First-principles data

r2SCAN meta-GGA predicts that Sr2Pt4Ga3Al in P-4m2 has an E_f of -0.96 eV per atom.
r²SCAN+rVV10 predicts that Ba5Sb2P in C2/c has an E_f of -1.20 eV per atom.
r2SCAN meta-GGA predicts that tetragonal La2Ir3PtAl4 in P-4m2, tetragonal has an E_f of -1.01 eV per atom.
r2SCAN meta-GGA predicts that tetragonal Ca2PdPt4Si3 in P-4m2, tetragonal has an E_f of -0.91 eV per atom.
r2SCAN meta-GGA gives tetragonal SrLaAuZn in P4mm, tetragonal an E_f of -0.54 eV per atom.
r2SCAN meta-GGA predicts that Ni4ZnGa3 in P4/mmm has an E_f of -0.35 eV per atom.
r2SCAN meta-GGA predicts that monoclinic BaMg6Zn3 in P2_1/m, monoclinic has an E_f of -0.09 eV per atom.
r2SCAN meta-GGA gives orthorhombic ScZr3Co2 in Pmc2_1, orthorhombic an E_f of -0.13 eV per atom.